monoclinic ordered HfVSi1.5Ge0.5 (Pm, #6)
functional: GGA-PBEsol
avg. NN distance at the V site (7 neighbors): 2.656 angstrom

tetragonal HgZn2Sn3P6 (P-4m2, #115), biaxial ε_∥ = -1%, (110) plane
functional: PW91
E(ε) − E(0): 1.440 meV atom⁻¹
mean biaxial stress (tension positive): -0.952 GPa